Calculated properties

| Compound | Case | Method | Remark | Result |
|---|---|---|---|---|
| HfPt<sub>3</sub>/Si(111) interface | - | r2SCAN with HSE06 band edges | this method failed its lab check | electron barrier height 0.42 eV; hole barrier height 0.70 eV |
| P4/mmm Ba<sub>2</sub>Nb<sub>5</sub>O<sub>9</sub>(001) covered by P6<sub>3</sub>/mmc Cr<sub>2</sub>AlC(10-10) | - | r2SCAN+rVV10 | - | interface separation energy 1.11 J m-2; minimum interfacial distance 1.81 Å; contact potential difference Φ(Cr<sub>2</sub>AlC) − Φ(Ba<sub>2</sub>Nb<sub>5</sub>O<sub>9</sub>) 1.36 eV |
| Fd-3m Ge(110)/Fd-3m ZnAl<sub>2</sub>S<sub>4</sub>(110) junction | - | r2SCAN+rVV10 with HSE06 band edges | - | ΔE<sub>v</sub> (Ge relative to ZnAl<sub>2</sub>S<sub>4</sub>) 2.37 eV; ΔE<sub>c</sub> (Ge relative to ZnAl<sub>2</sub>S<sub>4</sub>) -0.37 eV |
| P63/mmc Os(0001) on P4/mmm MnIr(101) | - | r2SCAN+rVV10 | - | interface separation energy 5.90 J m-2; minimum interfacial distance 2.66 Å; contact potential difference Φ(Os) − Φ(MnIr) 0.53 eV |
| a-BO<sub>1.29</sub>N<sub>0.14</sub>/4H-SiC gate stack | - | dielectric-dependent PBE0 | a learned potential made the glass | computed E<sub>g</sub> (insulator) 9.323 eV |
| S_Si at the C49-TiSi<sub>2</sub>(010)/Si(001) interface | 1.69 x 10^14 cm^-2 | HSE06 | a nearly equal site gives another shift; the contact is strongly strained; an idealized interface; the same calculation in r2SCAN failed its lab check | energy on the substitutional site in the interior of Si relative to the main interface site 3.39 eV; energy at the substitutional site in the third Si atomic layer relative to the main interface site 2.03 eV; relative energy of the impurity substituting for Si in the first C49-TiSi<sub>2</sub> atomic layer, referenced to the main interface site 0.00 eV; E<sub>bulk</sub> − E<sub>interface</sub> for a substitutional dopant on the Si site of C49-TiSi<sub>2</sub>, with E<sub>interface</sub> taken at the main interface site 2.57 eV |
| Zr-terminated Zr<sub>2</sub>SnC(0001) (211 MAX type)/Sn(100) interface | - | r2SCAN+rVV10 | - | work of interfacial separation per unit area 3.13 J m-2; work of adhesion (capped at twice the metal surface energy) 1.19 J m-2; wetting angle 0 deg; interfacial distance 2.54 Å |
| Imma Zn<sub>2</sub>SnO<sub>4</sub>(100) [spinel (110)] covered by Pm-3m AuZn(110) | - | r2SCAN+rVV10 | this method failed a lab check: work of separation | interface separation energy 1.49 J m-2 |